Simulation summary

When La-doped m-Hf$_{0.25}$Zr$_{0.75}$O$_{2}$ (P21/c), 12.5 cat% La, with 3.12% compensating O vacancies (zero pressure, one Zr$_{21}$Hf$_{7}$La$_{4}$O$_{62}$ SQS) is calculated with DFT (PBEsol) (remark: not checked against measurements; the polar phase is strongly distorted), the energy above the polar orthorhombic phase (Pca2_1) is -9.0 meV per formula unit.
We ran HSE06 on r2SCAN+rVV10 geometries on antipolar orthorhombic (Pbca) Hf0.25Zr0.75O2 with Ti on 3.12% of the cation sites (stress-free, one quasi-random Zr24Hf7TiO64 cell) (remark: not checked against measurements) and found that its energy above the polar orthorhombic phase (Pca2_1) is -6.5 meV per formula unit.
We ran DFT (PBEsol) on Ti:Hf$_{0.75}$Zr$_{0.25}$O$_{2}$ in the antipolar Pbca phase, 3.12 cation% Ti (zero pressure, one Hf$_{23}$Zr$_{8}$TiO$_{64}$ SQS) (remark: not checked against measurements) and found that its energy above the polar orthorhombic phase (Pca2_1) is -14.9 meV per formula unit.
We ran r2SCAN meta-GGA on antipolar Pbca HfO$_{2}$ co-doped with 6.25% La on the cation sublattice and 3.12% H on the anion sublattice (zero pressure, one Hf$_{30}$La$_{2}$O$_{62}$H$_{2}$ SQS) (remark: not checked against measurements) and found that its energy above the polar orthorhombic phase (Pca2_1) is -8.7 meV per formula unit.
When non-polar orthorhombic HfO$_{2}$ (space group Pbcn) co-doped with 3.12 cat.% Ba and 3.12 cat.% Mo (zero pressure, one Hf$_{30}$BaMoO$_{64}$ SQS) is calculated with r2SCAN meta-GGA (remark: not checked against measurements), the energy above the polar orthorhombic phase (Pca2_1) is -8.7 meV per formula unit.
We ran HSE06 on r2SCAN+rVV10 geometries on P21/c Hf$_{0.5}$Zr$_{0.5}$O$_{2}$ with N and F substituting for 3.12% and 3.12% of the anions respectively (zero pressure, one Hf$_{16}$Zr$_{16}$O$_{60}$N$_{2}$F$_{2}$ SQS) (remark: not checked against measurements) and found that its energy above the polar orthorhombic phase (Pca2_1) is -72.9 meV per formula unit.
When monoclinic (P21/c) Hf0.5Zr0.5O2 with Sc on 12.5% of the cation sites and Mo on 6.25% of the cation sites (stress-free, one quasi-random Hf13Zr13Sc4Mo2O64 cell) is calculated with HSE06 on r2SCAN+rVV10 geometries (remark: not checked against measurements), the energy above the polar orthorhombic phase (Pca2_1) is -60.8 meV per formula unit.
We ran DFT-LDA on monoclinic (P21/c) ZrO2 with S on 3.12% of the anion sites (stress-free, Zr32O62S2 cell) (remark: not checked against measurements) and found that its energy above the polar orthorhombic phase (Pca2_1) is -48.3 meV per formula unit.
We ran DFT-LDA on antipolar orthorhombic (Pbca) HfO2 with La on 12.5% of the cation sites and compensating vacancies on 3.12% of the O sites, with the dopants clustered on neighbouring sites (stress-free, Hf28La4O62 cell) (remark: not checked against measurements; the polar phase is strongly distorted) and found that its energy above the polar orthorhombic phase (Pca2_1) is -15.0 meV per formula unit.
When non-polar orthorhombic Hf$_{0.5}$Zr$_{0.5}$O$_{2}$ (space group Pbcn) co-doped with 9.38 cat.% Sc and 9.38 cat.% V (zero pressure, one Hf$_{13}$Zr$_{13}$Sc$_{3}$V$_{3}$O$_{64}$ SQS) is calculated with HSE06 on r2SCAN+rVV10 geometries (remark: not checked against measurements), the energy above the polar orthorhombic phase (Pca2_1) is -12.1 meV per formula unit.
When antipolar orthorhombic (Pbca) ZrO2 with Y on 3.12% of the cation sites and Cl on 1.56% of the anion sites (stress-free, one quasi-random Zr31YO63Cl cell) is calculated with HSE06 on r2SCAN+rVV10 geometries (remark: not checked against measurements), the energy above the polar orthorhombic phase (Pca2_1) is -9.7 meV per formula unit.
We ran DFT-LDA on monoclinic HfO$_{2}$:Se (P21/c, Se on 3.12% of anion sites) (no external stress, supercell composition Hf$_{32}$O$_{62}$Se$_{2}$) (remark: not checked against measurements) and found that its energy above the polar orthorhombic phase (Pca2_1) is -59.3 meV per formula unit.
We ran HSE06 on r2SCAN+rVV10 geometries on the antipolar Pbca phase of Hf$_{0.25}$Zr$_{0.75}$O$_{2}$ with Ga substituted on 6.25% of the cation sites and 1.56% of the O sites vacant for charge compensation (zero pressure, one Zr$_{23}$Hf$_{7}$Ga$_{2}$O$_{63}$ SQS) (remark: not checked against measurements) and found that its energy above the polar orthorhombic phase (Pca2_1) is 8.6 meV per formula unit.
When tetragonal (P42/nmc) ZrO2 with Ba on 6.25% of the cation sites and Nb on 12.5% of the cation sites (stress-free, one quasi-random Zr26Nb4Ba2O64 cell) is calculated with r2SCAN+rVV10 (remark: this method missed its lab check; the tetragonal cell is distorted, and is tetragonal only on average), the energy above the polar orthorhombic phase (Pca2_1) is -2.2 meV per formula unit.
When non-polar orthorhombic (Pbcn) Hf0.5Zr0.5O2 with Y on 3.12% of the cation sites and H on 1.56% of the anion sites (stress-free, one quasi-random Zr16Hf15YO63H cell) is calculated with HSE06 on r2SCAN+rVV10 geometries (remark: not checked against measurements), the energy above the polar orthorhombic phase (Pca2_1) is 33.1 meV per formula unit.
We ran r2SCAN meta-GGA on P21/c HfO$_{2}$ with 3.12% of the cations replaced by Si and 3.12% by Sn (zero pressure, one Hf$_{30}$SiSnO$_{64}$ SQS) (remark: not checked against measurements) and found that its energy above the polar orthorhombic phase (Pca2_1) is -56.3 meV per formula unit.